formula & system & method & remark & free energy difference at 25 °C between the two points that fix the ωB97M-V barrier (upper minus lower) [kJ/mol] \\
\hline
the aqueous cleavage of the Ti-O bond of Ti(OH)3-OTi(OH)3 (a cluster model of TiO2) by NH2OH (by its O) & 3 further explicit waters, etchant at 1 mol/L, direct path with no adduct & B3LYP-D4/C-PCM & this method missed its lab check; rough, as its top isn't a saddle; a lower path may exist; the metal has fewer neighbors than in many solids, so may react far more easily than its film; the metal may hold too few waters; ωB97M-V's barriers on metals are below measured ones; forms with a further bridge, which can be much lower, were left out & 32.3 \\
F⁻-promoted hydrolytic rupture of the silicon–silicon bond in a SiH(SiH$_3$)$_2$-SiH$_3$ cluster representing silicon in aqueous medium & 3 additional explicit H₂O, etchant at 1 mol L⁻¹, associative reaction path & B3LYP-D4/C-PCM & this method missed its lab check & 141.0 \\
Al-O bond-breaking reaction in wet etching of Al silicate by aqueous HF (cluster model Al(OH)$_2$(H$_2$O)-OSi(OH)$_3$) & explicit solvation by 3 further H2O, 1 mol dm⁻³ etchant, mechanism in which the metal first coordinates the new ligand & B3LYP-D4/C-PCM & this method missed its lab check; the metal has fewer neighbors than in many solids, so may react far more easily than its film; the metal may hold too few waters; ωB97M-V's barriers on metals are below measured ones; forms with a further bridge, which can be much lower, were left out & 54.5 \\
aqueous cleavage of the Sn-O bond of Sn(OH)3-OGa(OH)2(H2O) (a cluster model of an oxide of In, Ga, Zn or Sn, such as IGZO or ITO) by HF2⁻ & explicit solvation by 3 further H2O, 1 mol dm⁻³ etchant, mechanism in which the metal first coordinates the new ligand & B3LYP-D4/C-PCM & this method missed its lab check; the metal has fewer neighbors than in many solids, so may react far more easily than its film; the metal may hold too few waters; ωB97M-V's barriers on metals are below measured ones; forms with a further bridge, which can be much lower, were left out & 42.2 \\
the aqueous oxidation of the Si-Si bond of Si(OH)3-SiH3 (a cluster model of silicon) by HO2⁻ & 3 further explicit waters, etchant at 1 mol/L, multistep oxidation & B3LYP-D4/C-PCM & this method missed its lab check & 38.8 \\
HF-induced Ga–O cleavage of Ga(OH)$_2$(H$_2$O)–OIn(OH)$_2$(H$_2$O) in the aqueous phase (cluster representing an oxide of In, Ga, Zn or Sn, such as IGZO or ITO) & explicit solvation by 3 further H2O, 1 mol dm⁻³ etchant, mechanism in which the metal first coordinates the new ligand & B3LYP-D4/C-PCM & this method missed its lab check; the metal has fewer neighbors than in many solids, so may react far more easily than its film; the metal may hold too few waters; ωB97M-V's barriers on metals are below measured ones; forms with a further bridge, which can be much lower, were left out & 33.2 \\
the aqueous cleavage of the Si-O bond of Si(OSiH3)(OH)2-OSiH3 (a cluster model of SiO2) by HF & 4 further explicit waters, etchant at 1 mol/L, associative path & B3LYP-D4/C-PCM & this method missed its lab check & 64.5 \\
the aqueous cleavage of the Si-C bond of Si(OH)3-CH2OH (a cluster model of a low-k film, as made or after a plasma) by HF & 3 further explicit waters, etchant at 1 mol/L, associative path & B3LYP-D4/C-PCM & this method missed its lab check & 169.3 \\
HF-induced scission of the Si–O linkage of Si(OH)$_3$-OH in the aqueous phase & 1 further explicit water, etchant at 1 mol/L, associative path & B3LYP-D4/C-PCM & this method missed its lab check & 86.5 \\
NH$_2$O⁻ attack on Si(SiH$_3$)$_3$-H (a cluster representing silicon) with Si–H cleavage in water & 3 additional explicit H₂O, etchant at 1 mol L⁻¹, associative reaction path & B3LYP-D4/C-PCM & this method missed its lab check & 88.0 \\
the aqueous cleavage of the B-O bond of B(OH)2-OSi(OH)3 (a cluster model of borosilicate glass) by NH3 & 3 further explicit waters, etchant at 1 mol/L, associative path & B3LYP-D4/C-PCM & this method missed its lab check & 80.4 \\
aqueous reaction Si(NH$_2$)$_3$-NHSiH$_3$ + NH$_2$O⁻ (Si–N scission, SiN_x cluster model) & 3 additional explicit H₂O, etchant at 1 mol L⁻¹, associative reaction path & B3LYP-D4/C-PCM & this method missed its lab check; ωB97M-V's Si-N barriers are far below those from measured etch rates & 73.9 \\